Crystal	Space group	System	Theory	Density of states within about 0.4 eV of the Fermi level [states/eV per atom]
Mg3Hf2TaN6	C2/m	neutral Hf vacancy, 36-atom cell	r²SCAN+rVV10	0.269
intermetallic Pd5Sn	No. 155	-	rMGGAC	0.644
scandium zirconium phosphide (ScZrP2)	No. 123	antimony-on-phosphorus substitution (Sb_P) (next to 2 Sc and 4 Zr), 1-in-16 replacement	HSE06 hybrid DFT	0.266
tantalum niobium molybdenum carbide (TaNb6MoC4)	No. 156	-	r²SCAN+SOC	0.390
intermetallic Pd3In7	No. 229	-	r²SCAN+D3(BJ)	0.217
hafnium zirconium nitride (Hf3ZrN)	No. 221	neutral zirconium-on-hafnium antisite defect (Zr_Hf), supercell of 35 atoms	r2SCAN meta-GGA	0.799
intermetallic AuAl	No. 129	neutral interstitial carbon (C_i), supercell of 32 atoms	HISS	0.181
niobium tungsten sulfide (NbWS4)	No. 160	selenium-on-sulfur substitution (Se_S) (site 3 of 8), 1-in-24 replacement	GFN1-xTB (tight binding)	0.503